DFT results

When the point defect C$_{i}^{0}$ in P1 Si1 Te2 Y4 (P2/m) (32-atom cell) is calculated with DFT-PBEsol, the DOS within ~0.4 eV of E$_F$ is 0.300 states/eV per atom. When Sb2 Sc1 Y1 (R$\bar{3}$m) is calculated with MS1, the DOS within ~0.4 eV of E$_F$ is 0.156 states/eV per atom. We ran mBEEF on Cd substituting for Nb in A15 Nb3Sn (Pm-3n) (1 in 24) and found that its DOS within ~0.4 eV of E$_F$ is 0.901 states/eV per atom. When the point defect Ca$_{Sn}$ in NiAs-type IrSn (2.78% Ca) is calculated with DFT-PBEsol, the DOS within ~0.4 eV of E$_F$ is 0.441 states/eV per atom. We ran hybrid DFT (HSE06) on C8 Si5 W3 (Pm) (remark: doubtful: the cell's symmetry or starting geometry may have kept it from a lower structure) and found that its DOS within ~0.4 eV of E$_F$ is 0.242 states/eV per atom. When a neutral In interstitial in Mg14InBi (P-6m2) (48-atom cell) is calculated with DFT-PBEsol, the DOS within ~0.4 eV of E$_F$ is 0.433 states/eV per atom. We ran DFT (r2SCAN) on the point defect Lu$_{Cd}$ in B1 cadmium(II) oxide (6.25% Lu) and found that its DOS within ~0.4 eV of E$_F$ is 0.038 states/eV per atom. When the point defect Hg$_{Al}$ in fluorite-type platinum dialuminide (1 in 16) is calculated with BEEF-vdW, the DOS within ~0.4 eV of E$_F$ is 0.392 states/eV per atom. We ran rev-vdW-DF2 on the point defect Y$_{In}^{0}$ in In1 Pd4 Sc2 Y1 (R$\bar{3}$m) (32-atom cell) and found that its DOS within ~0.4 eV of E$_F$ is 0.618 states/eV per atom. When Al4 Ge1 Rh1 (I4$_1$/amd) is calculated with SCAN+rVV10, the DOS within ~0.4 eV of E$_F$ is 0.259 states/eV per atom. When the point defect C$_{Si}^{0}$ (site 11 of 11) in C1 Ge4 Si11 (Cm) (32-atom cell) is calculated with DFT (LDA), the DOS within ~0.4 eV of E$_F$ is 0.061 states/eV per atom. When Ga1 La5 Ru2 (Fmmm) is calculated with DFT (r2SCAN), the DOS within ~0.4 eV of E$_F$ is 0.859 states/eV per atom. When the point defect Sb$_{Te}$ (next to 2 Pt and 1 Sn) in Pt1 S2 Sn1 Te2 (Imm2) (1 in 8) is calculated with hybrid DFT (HSE06), the DOS within ~0.4 eV of E$_F$ is 0.149 states/eV per atom. We ran BEEF-vdW on Ag1 Mg3 Y3 Zn2 (P31m) and found that its DOS within ~0.4 eV of E$_F$ is 0.874 states/eV per atom. When CaLaPd2As2 (P-3m1) is calculated with rMS-RPBEl, the DOS within ~0.4 eV of E$_F$ is 0.335 states/eV per atom. When the point defect Vac$_{V}^{0}$ in Ag2 S6 Sb1 V3 (P$\bar{6}$2m) (36-atom cell) is calculated with DFT (r2SCAN), the DOS within ~0.4 eV of E$_F$ is 0.500 states/eV per atom.